Ni5In3 (Cmmm, No. 65) was studied in DFT-r2SCAN, where its μ_0M_s equals 0.024 T and its Fermi-level spin polarization equals 8 %. LaFe3Si2 (P63/mmc, No. 194) was studied in DFT-r2SCAN, where its μ_0M_s equals 0.74 T and its Fermi-level spin polarization equals -13 %. Within DFT-r2SCAN, RhPd12Au3 (P4/mmm, No. 123) is found to have a μ_0M_s of 0.25 T and a Fermi-level spin polarization of -61 %. HfZr5Pd6 (C2/m, No. 12) was studied in DFT-r2SCAN, where its μ_0M_s equals 0.024 T and its Fermi-level spin polarization equals 11 %. Within DFT-r2SCAN, Y3Ir (Cmcm, No. 63) is found to have a μ_0M_s of 0.036 T and a Fermi-level spin polarization of 9 %. Within r²SCAN+rVV10, Cs3Ag2PuCl8 (C2/m, No. 12) is found to have a μ_0M_s of 0.12 T. Within r²SCAN+rVV10, FeSb (Pmma, No. 51) is found to have a μ_0M_s of 0.79 T and a Fermi-level spin polarization of -14 %. CsZn2PuBr8 (R-3, No. 148) was studied in r²SCAN+rVV10, where its μ_0M_s equals 0.15 T. Within DFT-r2SCAN, AgRhF6 (Fm-3m, No. 225) is found to have a μ_0M_s of 0.16 T. Within DFT-r2SCAN, LiTlUS3 (Cmcm, No. 63) is found to have a μ_0M_s of 0.16 T. Within r²SCAN+rVV10, Tl3CrSb3S8 (R-3m, No. 166) is found to have a μ_0M_s of 0.062 T and a Fermi-level spin polarization of 83 %. Within DFT-r2SCAN, Mn2Fe4GeSi (P-4m2, No. 115) is found to have a μ_0M_s of 1.86 T and a Fermi-level spin polarization of -9 %. Within DFT-r2SCAN, Gd3Mn2C6 (P63/m, No. 176) is found to have a μ_0M_s of 1.46 T and a Fermi-level spin polarization of 10 %. Within DFT-r2SCAN, NbNiIr2 (P4/mmm, No. 123) is found to have a μ_0M_s of 0.15 T and a Fermi-level spin polarization of -25 %. Within DFT-r2SCAN, pyrochlore iridate Lu2Ir2O7 is found to have a μ_0M_s of 0.18 T and a Fermi-level spin polarization of -93 %. Within DFT-r2SCAN, antiperovskite Mn3AgN is found to have a μ_0M_s of 1.96 T and a Fermi-level spin polarization of -19 %. NiPd6Pt (P4/mmm, No. 123) was studied in DFT-r2SCAN, where its μ_0M_s equals 0.35 T and its Fermi-level spin polarization equals -69 %. Ti3Co2Au3 (P-62m, No. 189) was studied in DFT-r2SCAN, where its μ_0M_s equals 0.006 T and its Fermi-level spin polarization equals 24 %. Within DFT-r2SCAN, Fe4Pt5 (I4/mmm, No. 139) is found to have a μ_0M_s of 1.36 T and a Fermi-level spin polarization of -52 %. In experiments on NaBa2OsO6 (Fm-3m), the saturation moment per atom is 0.02 μB (double perovskite). NaBa2OsO6 (Fm-3m, No. 225) was studied in DFT-r2SCAN, where its μ_0M_s equals 0.082 T and its Fermi-level spin polarization equals 97 %. Within DFT-r2SCAN, ScAgGa (P63/mmc) is found to have a μ_0M_s of 0.031 T and a Fermi-level spin polarization of 30 %. MnFeZn6 (P4/mmm, No. 123) was studied in DFT-r2SCAN, where its μ_0M_s equals 0.61 T and its Fermi-level spin polarization equals -26 %. SrRu2O8 (R-3, No. 148) was studied in DFT-r2SCAN, where its μ_0M_s equals 0.13 T and its Fermi-level spin polarization equals 100 %. Within DFT-r2SCAN, Ba2Eu(AsO4)2 (R-3m, No. 166) is found to have a μ_0M_s of 0.41 T. Ta2FePd (P4/mmm, No. 123) was studied in DFT-r2SCAN, where its μ_0M_s equals 0.24 T and its Fermi-level spin polarization equals 37 %. Within r²SCAN+U, FrCuVF6 (Imma, No. 74) is found to have a μ_0M_s of 0.16 T. Within DFT-r2SCAN, LuNi5Sn (Pnma) is found to have a μ_0M_s of 0.14 T and a Fermi-level spin polarization of -22 %. Fe2Rh5Cu (I4/mmm) was studied in DFT-r2SCAN, where its μ_0M_s equals 1.02 T and its Fermi-level spin polarization equals -7 %. Within DFT-r2SCAN, K2Mn2US6 (C2/m, No. 12) is found to have a μ_0M_s of 0.43 T and a Fermi-level spin polarization of 100 %. Within DFT-r2SCAN, FeNi14Pd (Amm2) is found to have a μ_0M_s of 0.91 T and a Fermi-level spin polarization of -73 %. Tl5Mn3Cl12 (P-62m, No. 189) was studied in r²SCAN+U+rVV10, where its μ_0M_s equals 0.31 T and its Fermi-level spin polarization equals 64 %. LiCeTiO4 (P4/nmm, No. 129) was studied in r²SCAN+U, where its μ_0M_s equals 0.14 T.